Simulation summary

Within PBEsol, ordered Hf0.4Ti0.6N [C2/m, #12] (biaxially strained by -1.6% in the (001) plane) (remark: doubtful) is found to have an energy relative to the unstrained structure of 9.954 meV per atom. SnRu2Sr3O9 [Cmmm, #65] (+1.5% biaxial strain parallel to (001), zero out-of-plane strain) was studied in MACE-MPA-0 (machine-learned potential), where its energy relative to the unstrained structure equals 6.120 meV per atom and its average in-plane normal stress (+ tensile, − compressive) equals 4.792 GPa. In2GeSiO7 [Cm] (+3.6% biaxial strain in the (001) plane) was studied in SevenNet-0 (machine-learned potential), where its energy relative to the unstrained structure equals 16.37 meV per atom and its average in-plane normal stress (+ tensile, − compressive) equals 5.557 GPa. Co3NiSi4 [R3] (+2% biaxial strain in the (11-20) plane) was studied in PBEsol (remark: doubtful), where its energy relative to the unstrained structure equals 10.68 meV per atom. Within MACE-MPA-0+D3(BJ) (machine-learned potential), ordered W0.5Mo0.5Se2 [Pmma, #51] (biaxially strained by +3% in the (100) plane) is found to have an energy relative to the unstrained structure of 25.36 meV per atom and an average in-plane normal stress (+ tensile, − compressive) of 6.284 GPa. Within PBE, TiZrCaSrO6 [P4/n, #85] ([110] axis strained uniaxially by +2.4%) is found to have an energy relative to the unstrained structure of 4.951 meV per atom and an axial stress under uniaxial loading (tensile positive) of 5.257 GPa. Mn4MgS6 [R-3, #148] (biaxially strained by -1.2% in the (0001) plane) was studied in PET-OMat-S (machine-learned potential), where its energy relative to the unstrained structure equals 1.440 meV per atom and its average in-plane normal stress (+ tensile, − compressive) equals -1.010 GPa. GeSi2N4 [Pm, #6] ([010] axis strained uniaxially by +2%) was studied in LDA, where its energy relative to the unstrained structure equals 5.578 meV per atom and its axial stress under uniaxial loading (tensile positive) equals 8.605 GPa.